1. calcium platinum tungsten oxide CaPtWO6 (No. 149): TASK directionally averaged hole effective mass (harmonic mean) 1.992 m_e
2. InGaAlBAsN3 (P1): optB88-vdW (remark: doubtful) directionally averaged hole effective mass (harmonic mean) 0.643 m_e
3. K2TeCl4I2 (No. 87): DFT (PBEsol) directionally averaged hole effective mass (harmonic mean) 1.469 m_e, polycrystalline shear modulus in the Voigt-Reuss-Hill approximation 4.37 GPa, Young's modulus (Voigt–Reuss–Hill average) 11.31 GPa, elastic stiffness coefficient c11 13.39 GPa, elastic stiffness coefficient c12 3.64 GPa
4. Cs4IF3 (No. 221): r2SCAN meta-GGA directionally averaged hole effective mass (harmonic mean) 0.793 m_e
5. BeCd4S5 (I-4m2): PBEsol+U directionally averaged hole effective mass (harmonic mean) 0.336 m_e
6. NaAsTe2 (R-3m): vdW-DF-cx directionally averaged hole effective mass (harmonic mean) 0.403 m_e, polycrystalline shear modulus in the Voigt-Reuss-Hill approximation 17.94 GPa, Young's modulus (Voigt–Reuss–Hill average) 45.00 GPa, elastic stiffness coefficient c11 69.51 GPa, elastic stiffness coefficient c12 18.59 GPa
7. ordered AlP0.8Sb0.2 (No. 82): DFT-LDA directionally averaged hole effective mass (harmonic mean) 0.318 m_e
8. ordered Al0.8Ga0.2N (No. 71): r2SCAN meta-GGA directionally averaged hole effective mass (harmonic mean) 0.670 m_e
9. SnPb4Se2Te3 (No. 160): TASK directionally averaged hole effective mass (harmonic mean) 0.172 m_e
10. Cs2ThI2Br4 (No. 12): MGGAC (remark: doubtful) directionally averaged hole effective mass (harmonic mean) 2.333 m_e
11. Li4SrAs2 (R-3m): BEEF-vdW directionally averaged hole effective mass (harmonic mean) 0.362 m_e
12. cadmium mercury beryllium sulfide Cd2HgBe2S5 (No. 160): GAM directionally averaged hole effective mass (harmonic mean) 0.650 m_e
13. In3Al4P6As (No. 160): r2SCAN meta-GGA directionally averaged hole effective mass (harmonic mean) 0.341 m_e
14. K4H2O2BrCl (No. 6): r2SCAN meta-GGA (remark: doubtful) directionally averaged hole effective mass (harmonic mean) 3.609 m_e
15. Ca4AsTe2Cl (No. 139): r2SCAN meta-GGA directionally averaged hole effective mass (harmonic mean) 0.742 m_e
16. Ca2MgSe3 (P-3m1): SCAN+rVV10 directionally averaged hole effective mass (harmonic mean) 0.440 m_e
17. cesium mercury lead sulfide Cs2HgPbS4 (No. 5): LAK directionally averaged hole effective mass (harmonic mean) 2.408 m_e
18. NiCuC4N4 (No. 63): r2SCAN+rVV10 (remark: doubtful) directionally averaged hole effective mass (harmonic mean) 3.002 m_e
19. K2ZrWO6 (Fm-3m): MS-B86bl (remark: doubtful) directionally averaged hole effective mass (harmonic mean) 1.621 m_e
20. Fr2TlInBr6 (Fm-3m): DFT (PBEsol) directionally averaged hole effective mass (harmonic mean) 0.544 m_e, polycrystalline shear modulus in the Voigt-Reuss-Hill approximation 6.31 GPa, Young's modulus (Voigt–Reuss–Hill average) 17.01 GPa, elastic stiffness coefficient c11 39.94 GPa, elastic stiffness coefficient c12 8.08 GPa
21. Cd4PbSTe4 (R3m): r2SCAN meta-GGA directionally averaged hole effective mass (harmonic mean) 0.387 m_e
22. CTAS (Ca3Al3Si2TaO14): r2SCAN meta-GGA (remark: doubtful) directionally averaged hole effective mass (harmonic mean) 3.032 m_e
23. LuInO2F2 (No. 7): r2SCAN meta-GGA (remark: doubtful) directionally averaged hole effective mass (harmonic mean) 1.594 m_e
24. Sn2HfS3Se3 (No. 156): r2SCAN+D3(BJ)-ATM directionally averaged hole effective mass (harmonic mean) 0.347 m_e